Calculated properties

Within rev-vdW-DF2, the reaction Ti(CH3)2Cp2(g) + 2 SiH4(g) → TiSi2(s) + 4 C2H2(g) + 4 CH4(g) (remark: this method missed its lab check, putting depositions too far uphill) is found to have an electronic energy of reaction of 4.48 eV, a Gibbs free energy of reaction at 200 °C and 1 bar partial pressure of each gas of 0.92 eV, a Gibbs free energy of reaction at 300 °C and 1 bar partial pressure of each gas of 0.16 eV and a Gibbs free energy of reaction at 400 °C and 1 bar partial pressure of each gas of -0.60 eV.

Within r2SCAN meta-GGA, Mg on Hf's site next to W on Hf's site in HfZrO4 [Pc] (polar orthorhombic phase, Hf and Zr in alternate (001) planes, charge 0) (remark: such values missed their lab check) is found to have an O 1s initial-state CLS (binding-energy scale, perfect-crystal reference) of one atom at a distance of 0.9 Å from the defect centre of 1.41 eV, an O 1s initial-state CLS (binding-energy scale, perfect-crystal reference) of one atom at a distance of 2.0 Å from the defect centre of -0.35 eV, an O 1s initial-state CLS (binding-energy scale, perfect-crystal reference) of one atom at a distance of 2.4 Å from the defect centre of -0.45 eV, an O 1s initial-state CLS (binding-energy scale, perfect-crystal reference) of one atom at a distance of 2.5 Å from the defect centre of 0.71 eV, an initial-state O 1s BE shift vs. pristine bulk (one atom at 2.6 Å from the defect center, lower-valued of 2 distinct environments there) of 0.21 eV and an initial-state O 1s core-level binding energy shift relative to the pristine crystal for an atom 2.6 Å from the defect center (higher value of 2 inequivalent site types at that distance) of 0.72 eV.

Tc_In in ZB InP (minimum-energy configuration at every charge state) was studied in HSE06 hybrid DFT, where its ε(+2/+1) − E_VBM at ΔV/V = +1.5% (hydrostatic) equals 0.054 eV and its (+2/+1) charge transition level above the VBM at +1% strain under uniaxial stress along [110] equals 0.000 eV.

the reactant complex of the gas-phase oxidative addition Rh(C2H4)2(acac) + HF → RhH(C2H4)2(acac)F (singlet; acac: acetylacetonate) was studied in PBE0-D3(BJ)//ωB97X-D3(BJ) (remark: not checked against measurements), where its enthalpy minus the summed enthalpies of the isolated reactants, all at 298 K equals -41.7 kJ mol⁻¹.